compound & case & theory & remark & ⟨ε∞⟩ \\
\hline
tetragonal polymorph of Hf₀.₅Zr₀.₅O₂ (P42/nmc) with 12.5% of its cation sites taken by Lu and 12.5% by Nb & relaxed lattice parameters and positions (zero stress), one Hf₁₂Zr₁₂Lu₄Nb₄O₆₄ SQS, no configurational averaging & DFT (LDA) & not checked against measurements & 5.47 \\
tetragonal Al:HfO₂ (space group P42/nmc) with 6.25% Al on the cation sublattice, 1.56% compensating vacancies on the O sublattice and sequential dopant filling of adjacent cation layers perpendicular to the polar phase's c axis & Hf₃₀Al₂O₆₃ cell at its equilibrium lattice parameters & DFT (LDA) & not checked against measurements; the tetragonal cell is distorted, and is tetragonal only on average & 5.03 \\
Hf₀.₅Zr₀.₅O₂ in the tetragonal P42/nmc structure with Ca replacing 3.12% of the cations, charge-balanced by vacancies on 1.56% of the O sites & Zr₁₆Hf₁₅CaO₆₃ SQS supercell, one configuration, matched to the polar phase's (001) plane at -3% biaxial strain, own lowest-energy orientation & r2SCAN+rVV10 & not checked against measurements & 4.88 \\
Hf₀.₅Zr₀.₅O₂ in the tetragonal P42/nmc structure with Sm replacing 6.25% of the cations, charge-balanced by vacancies on 1.56% of the O sites & relaxed lattice parameters and positions (zero stress), one Hf₁₅Zr₁₅Sm₂O₆₃ SQS, no configurational averaging & r2SCAN+rVV10 & not checked against measurements; the tetragonal cell is distorted, and is tetragonal only on average & 4.87 \\
monoclinic P21/c phase of HfO₂ with 12.5% substitutional P on the cation sublattice, compensated by vacancies on 3.12% of the same sublattice & relaxed lattice parameters and positions (zero stress), one Hf₂₇P₄O₆₄ SQS, no configurational averaging & DFT-PBEsol & not checked against measurements & 4.61 \\
lanthanum- and hydrogen-doped tetragonal ZrO₂ (space group P42/nmc) with La on 6.25% of the cation sites and H on 3.12% of the anion sites & relaxed lattice parameters and positions (zero stress), one Zr₃₀La₂O₆₂H₂ SQS, no configurational averaging & DFT-HSE06 & not checked against measurements & 4.73 \\
Hf₀.₅Zr₀.₅O₂, tetragonal, S.G. P42/nmc, 3.12% of cation sites occupied by Te & relaxed lattice parameters and positions (zero stress), one Zr₁₆Hf₁₅TeO₆₄ SQS, no configurational averaging & DFT-r2SCAN & not checked against measurements & 4.96 \\
tetragonal polymorph of ZrO₂ (P42/nmc) with 6.25% of its cation sites taken by Gd and 6.25% by Ta & relaxed lattice parameters and positions (zero stress), one Zr₂₈Gd₂Ta₂O₆₄ SQS, no configurational averaging & DFT-HSE06 & not checked against measurements & 4.70 \\
Sc-doped m-Hf₀.₅Zr₀.₅O₂ (P21/c), 18.8 cat% Sc, with 4.69% compensating O vacancies & relaxed lattice parameters and positions (zero stress), one Hf₁₃Zr₁₃Sc₆O₆₁ SQS, no configurational averaging & DFT-HSE06 & not checked against measurements & 4.26 \\
tetragonal (P42/nmc) HfO2 with Al on 18.8% of the cation sites and compensating vacancies on 4.69% of the O sites & stress-free, one quasi-random Hf26Al6O61 cell & DFT-HSE06 & not checked against measurements; the tetragonal cell is distorted, and is tetragonal only on average & 4.11 \\
Co-substituted polar orthorhombic HfO₂ with Co on 3.12% of cation sites and 1.56% of the O sites vacant to compensate it & relaxed lattice parameters and positions (zero stress), one Hf₃₁CoO₆₃ SQS, no configurational averaging & DFT-r2SCAN & not checked against measurements & 4.69 \\
tetragonal polymorph of Hf₀.₅Zr₀.₅O₂ (P42/nmc) with 6.25% of its cation sites taken by La and 6.25% by Ta & Hf₁₄Zr₁₄La₂Ta₂O₆₄ SQS supercell, one configuration, matched to the polar phase's (001) plane at -2% biaxial strain, own lowest-energy orientation & r2SCAN+rVV10 & not checked against measurements & 4.94 \\